Calculated properties

Task: estimate the r²SCAN+rVV10 result for one NH3 molecule in GeSe2 with an amorphous structure (at one cell's bottleneck, in a ring of 10 Ge and 10 Se atoms, centred 2.37 Å from the nearest atom of the undisturbed glass, closest contact N to Se 2.65 Å, at the transition state) (remark: a learned potential made the glass; the top is approximate, as no saddle converged).
Answer: maximum guest harmonic frequency in the frozen-host approximation 3560 cm^-1, ω_harm of the guest (2nd highest mode, fixed host) 3540 cm^-1, harmonic vibrational frequency of the guest's 3rd highest mode with the glass atoms frozen 3420 cm^-1, 4th highest guest harmonic frequency in the frozen-host approximation 1630 cm^-1, 5th highest guest harmonic frequency in the frozen-host approximation 1610 cm^-1 and 6th highest guest harmonic frequency in the frozen-host approximation 1050 cm^-1